{"compound": "LaIrPtAl₅", "space_group": "Imm2, orthorhombic", "method": "r2SCAN", "electric field gradient Vzz at La [×10²¹ V/m²]": 17.5, "asymmetry parameter η of the La EFG tensor": 0.26, "absolute value of the nuclear quadrupole coupling constant of lanthanum [MHz]": 86.9, "highest La NQR frequency [MHz]": 18.5}
{"compound": "NaBaGaS₃", "space_group": "Pnma, orthorhombic", "method": "r2SCAN", "electric field gradient Vzz at Ba [×10²¹ V/m²]": -6.33, "asymmetry parameter η of the Ba EFG tensor": 0.80, "absolute value of the nuclear quadrupole coupling constant of barium [MHz]": 36.1, "highest Ba NQR frequency [MHz]": 19.9}
{"compound": "SrMg₃In₄", "space_group": "P4/mmm, tetragonal", "method": "r2SCAN", "electric field gradient Vzz at Sr [×10²¹ V/m²]": -0.66, "asymmetry parameter η of the Sr EFG tensor": 0.00, "absolute value of the nuclear quadrupole coupling constant of strontium [MHz]": 4.84, "highest Sr NQR frequency [MHz]": 0.807, "electric field gradient Vzz at In [×10²¹ V/m²]": 2.60, "asymmetry parameter η of the In EFG tensor": 0.95}
{"compound": "Ti₂Ta₂Ir", "space_group": "I4/mmm, tetragonal", "method": "r2SCAN", "electric field gradient Vzz at Ti [×10²¹ V/m²]": 0.07, "asymmetry parameter η of the Ti EFG tensor": 0.00, "absolute value of the nuclear quadrupole coupling constant of titanium [MHz]": 0.410, "highest Ti NQR frequency [MHz]": 0.088, "electric field gradient Vzz at Ta [×10²¹ V/m²]": 15.4, "asymmetry parameter η of the Ta EFG tensor": 0.00}
{"compound": "Ta₄Ir₅Al", "space_group": "Pmmm, orthorhombic", "method": "r2SCAN", "electric field gradient Vzz at Al [×10²¹ V/m²]": 1.45, "asymmetry parameter η of the Al EFG tensor": 0.77, "absolute value of the nuclear quadrupole coupling constant of aluminum [MHz]": 5.14, "highest Al NQR frequency [MHz]": 1.41}
{"compound": "Cs₂CuRuCl₆", "space_group": "P3̄m1, trigonal", "method": "r2SCAN+rVV10", "electric field gradient Vzz at Cl [×10²¹ V/m²]": 13.5, "asymmetry parameter η of the Cl EFG tensor": 0.63, "absolute value of the nuclear quadrupole coupling constant of chlorine [MHz]": 26.6, "highest Cl NQR frequency [MHz]": 14.1}
{"compound": "Mn₄GaAl₅", "space_group": "C2/m, monoclinic", "method": "r2SCAN", "electric field gradient Vzz at Ga [×10²¹ V/m²]": 11.3, "asymmetry parameter η of the Ga EFG tensor": 0.02, "absolute value of the nuclear quadrupole coupling constant of gallium [MHz]": 46.8, "highest Ga NQR frequency [MHz]": 23.4}
{"compound": "Y₃Pt₈Cu", "space_group": "R3m, rhombohedral", "method": "r2SCAN", "electric field gradient Vzz at Cu [×10²¹ V/m²]": -1.51, "asymmetry parameter η of the Cu EFG tensor": 0.00, "absolute value of the nuclear quadrupole coupling constant of copper [MHz]": 8.01, "highest Cu NQR frequency [MHz]": 4.01}
{"compound": "Er3ONS2", "space_group": "C2/m", "method": "r2SCAN", "electric field gradient Vzz at O [×10²¹ V/m²]": -1.46, "asymmetry parameter η of the O EFG tensor": 0.95, "absolute value of the nuclear quadrupole coupling constant of oxygen [MHz]": 0.906, "highest O NQR frequency [MHz]": 0.241, "electric field gradient Vzz at N [×10²¹ V/m²]": -1.79, "asymmetry parameter η of the N EFG tensor": 0.39}
{"compound": "HfNi₅Ge", "space_group": "P4/mmm, tetragonal", "method": "r2SCAN", "electric field gradient Vzz at Hf [×10²¹ V/m²]": 2.63, "asymmetry parameter η of the Hf EFG tensor": 0.00, "absolute value of the nuclear quadrupole coupling constant of hafnium [MHz]": 214, "highest Hf NQR frequency [MHz]": 45.8, "electric field gradient Vzz at Ge [×10²¹ V/m²]": 3.30, "asymmetry parameter η of the Ge EFG tensor": 0.00}
{"compound": "LaMg₄Cu", "space_group": "P6̄2m, hexagonal", "method": "r2SCAN", "electric field gradient Vzz at La [×10²¹ V/m²]": -6.96, "asymmetry parameter η of the La EFG tensor": 0.63, "absolute value of the nuclear quadrupole coupling constant of lanthanum [MHz]": 34.7, "highest La NQR frequency [MHz]": 7.12}
{"compound": "Y₂PdGa₂", "space_group": "P4/mbm, tetragonal", "method": "r2SCAN", "electric field gradient Vzz at Ga [×10²¹ V/m²]": -5.41, "asymmetry parameter η of the Ga EFG tensor": 0.05, "absolute value of the nuclear quadrupole coupling constant of gallium [MHz]": 22.4, "highest Ga NQR frequency [MHz]": 11.2}
{"compound": "Sr₂Mn₂SnO₈", "space_group": "C2/m, monoclinic", "method": "r2SCAN+U", "electric field gradient Vzz at Sr [×10²¹ V/m²]": -11.5, "asymmetry parameter η of the Sr EFG tensor": 0.50, "absolute value of the nuclear quadrupole coupling constant of strontium [MHz]": 85.1, "highest Sr NQR frequency [MHz]": 13.9, "electric field gradient Vzz at Mn [×10²¹ V/m²]": -4.04, "asymmetry parameter η of the Mn EFG tensor": 0.83}
{"compound": "YScFe4B4", "space_group": "P4/mmm", "method": "r2SCAN", "electric field gradient Vzz at Fe [×10²¹ V/m²]": 0.53, "asymmetry parameter η of the Fe EFG tensor": 0.70}
{"compound": "V₃Cr₂Ru₃", "space_group": "Immm, orthorhombic", "method": "r2SCAN", "electric field gradient Vzz at Cr [×10²¹ V/m²]": 0.92, "asymmetry parameter η of the Cr EFG tensor": 0.07, "absolute value of the nuclear quadrupole coupling constant of chromium [MHz]": 3.34, "highest Cr NQR frequency [MHz]": 1.67}
{"compound": "Rb₃MgCd₂F₉", "space_group": "P3̄m1, trigonal", "method": "r2SCAN", "electric field gradient Vzz at Mg [×10²¹ V/m²]": 0.106, "asymmetry parameter η of the Mg EFG tensor": 0.00, "absolute value of the nuclear quadrupole coupling constant of magnesium [MHz]": 0.512, "highest Mg NQR frequency [MHz]": 0.154, "electric field gradient Vzz at Cd [×10²¹ V/m²]": -0.43, "asymmetry parameter η of the Cd EFG tensor": 0.00}